[r2SCAN+rVV10] ordered Mg0.5Zn0.5Se (space group P-4m2), arsenic interstitial, atomically ordered alloy: closest arsenic–zinc distance, charge state +1 = 2.33 angstrom, closest arsenic–zinc distance, charge state 0 = 2.35 angstrom, closest arsenic–zinc distance, charge state -1 = 2.31 angstrom